r²SCAN predicts that an O atom (bonded to 1 In, 1 Ga and 1 Zn; 2.58 Å from the defect) at an O vacancy holding one H (charge -1; as H on metal; the missing O was bonded to 1 In, 1 Ga and 1 Zn; nearest metals In at 1.7 Å, Zn at 1.8 Å, Ga at 2.3 Å, In at 3.7 Å and In at 4.2 Å) in amorphous InGaZnO4 of low density (4.75 g/cm³) (remark: not checked against measurements; a learned potential made the glass; metals trap two of the electrons, and in HSE06 such forms are almost never as stable as charge +1; without the cell's charged background, about 0.2 eV higher per unit of positive charge; with the core hole its sign may differ) has an O 1s XPS binding energy shift (initial-state approximation) referenced to the mean of all O sites in the defect-free film of -0.01 eV and an O 1s binding energy shift without final-state effects, relative to the same atom in the absence of the defect of 0.22 eV.